Computed values

SnB2S4 (Cccm, no. 66) | HSE06 | theoretical least direct gap 2.49 eV | theoretical band gap with spin-orbit coupling 2.32 eV | theoretical least direct gap with spin-orbit coupling 2.45 eV
C11H12ClNO4 (P-1, no. 2) | HSE06 | theoretical least direct gap 3.22 eV | theoretical band gap with spin-orbit coupling 3.20 eV
Na2CrCO7S (P2_1/m, no. 11) | r2SCAN+U | theoretical least direct gap 2.39 eV
C16H20AuN4NaO4S6 (P-1, no. 2) | HSE06 | theoretical least direct gap 2.17 eV | theoretical band gap with spin-orbit coupling 2.16 eV | theoretical least direct gap with spin-orbit coupling 2.16 eV
Rb3Fe2I8 (P1) | r2SCAN+U+rVV10 | theoretical least direct gap 0.76 eV | theoretical band gap with spin-orbit coupling 0.73 eV
PuLaCl6 (P-6, no. 174) | HSE06 | theoretical least direct gap 3.43 eV
ZrBi2S5 (Cmcm, no. 63) | HSE06 | theoretical least direct gap 2.03 eV | theoretical band gap with spin-orbit coupling 1.38 eV | theoretical least direct gap with spin-orbit coupling 1.56 eV
Ga3PdLi3O8 (R-3m, no. 166) | HSE06 | theoretical least direct gap 4.16 eV | theoretical band gap with spin-orbit coupling 3.63 eV
CuPrBaTe3 (Cmcm, no. 63) | HSE06 (remark: 4f levels left out) | theoretical least direct gap 1.42 eV | theoretical band gap with spin-orbit coupling 0.92 eV | theoretical least direct gap with spin-orbit coupling 1.28 eV
Cu2NaRb3F9 (P-3m1, no. 164) | HSE06 | theoretical least direct gap 1.04 eV
SnEuTeO6 (P312, no. 149) | HSE06 | theoretical least direct gap 0.20 eV
AuRb5O2S (P4/mmm, no. 123) | HSE06 | theoretical least direct gap 2.56 eV | theoretical band gap with spin-orbit coupling 2.35 eV | theoretical least direct gap with spin-orbit coupling 2.51 eV
CdCa3F8 (Pm-3m, no. 221) | HSE06 | theoretical least direct gap 7.52 eV | theoretical band gap with spin-orbit coupling 7.32 eV
C13H18N2O4S (P-1, no. 2) | r2SCAN+rVV10 | theoretical least direct gap 3.63 eV
SnInAuS3 (Cmcm, no. 63) | GW (G0W0@r2SCAN) | theoretical least direct gap 1.50 eV | quasiparticle weight at valence top 0.77 | quasiparticle weight at conduction bottom 0.79 | theoretical band gap with spin-orbit coupling 1.38 eV | theoretical least direct gap with spin-orbit coupling 1.46 eV
PrCoC6N6 (P6_3/mmc, no. 194) | HSE06 (remark: 4f levels left out) | theoretical least direct gap 6.12 eV
Co2AgCs3Br8 (P-3m1, no. 164) | r2SCAN+U+rVV10 | theoretical least direct gap 2.59 eV
BiRbTeSe (R3m, no. 160) | r2SCAN+rVV10 | theoretical least direct gap 1.73 eV | theoretical band gap with spin-orbit coupling 0.85 eV
Bi2Sr2O5 (Pnma, no. 62) | GW (G0W0@r2SCAN) | theoretical least direct gap 4.03 eV | quasiparticle weight at valence top 0.77 | quasiparticle weight at conduction bottom 0.81 | theoretical band gap with spin-orbit coupling 3.93 eV | theoretical least direct gap with spin-orbit coupling 3.98 eV
ordered Y2Te2.5Se0.5 (C2/m, no. 12) | HSE06 | theoretical least direct gap 0.32 eV | theoretical band gap with spin-orbit coupling 0.00 eV
Nb3TeI6Br (P3m1, no. 156) | r2SCAN+rVV10 | theoretical least direct gap 0.62 eV | theoretical band gap with spin-orbit coupling 0.56 eV
C4H8AgNO3S2 (P2_1/c, no. 14) | HSE06 | theoretical least direct gap 3.88 eV | theoretical band gap with spin-orbit coupling 3.87 eV
Mg2GeSe4 (I-42m, no. 121) | HSE06 | theoretical least direct gap 3.22 eV | theoretical band gap with spin-orbit coupling 2.98 eV; vs experiment: Mg2GeSe4 (orthorhombic, Pnma): band gap = 2.02 eV (single crystal)
CdBa2PoO6 (Fm-3m, no. 225) | HSE06 | theoretical least direct gap 0.89 eV | theoretical band gap with spin-orbit coupling 0.90 eV | theoretical least direct gap with spin-orbit coupling 0.90 eV
TiBa2OF6 (Cc, no. 9) | GW (G0W0@r2SCAN) | theoretical least direct gap 7.16 eV | quasiparticle weight at valence top 0.78 | quasiparticle weight at conduction bottom 0.76 | theoretical band gap with spin-orbit coupling 7.16 eV | theoretical least direct gap with spin-orbit coupling 7.16 eV
Nd3S2Cl5 (P2_1/c, no. 14) | HSE06 (remark: 4f levels left out) | theoretical least direct gap 4.19 eV
CaCO3 (P21) | HSE06 | theoretical least direct gap 7.03 eV | theoretical band gap with spin-orbit coupling 6.95 eV
LaMoP2O8 (P-3m1, no. 164) | HSE06 | theoretical least direct gap 3.82 eV
Sn2PbSrSe4 (P2/m, no. 10) | HSE06 | theoretical least direct gap 0.54 eV | theoretical band gap with spin-orbit coupling 0.12 eV | theoretical least direct gap with spin-orbit coupling 0.12 eV
FeSO3 (R-3, no. 148) | HSE06 | theoretical least direct gap 4.06 eV
Zn3As2O6 (P2_1/c, no. 14) | HSE06 | theoretical least direct gap 5.15 eV | theoretical band gap with spin-orbit coupling 5.15 eV
Ba2As2Te5 (P2_1, no. 4) | HSE06 | theoretical least direct gap 0.71 eV | theoretical band gap with spin-orbit coupling 0.65 eV | theoretical least direct gap with spin-orbit coupling 0.65 eV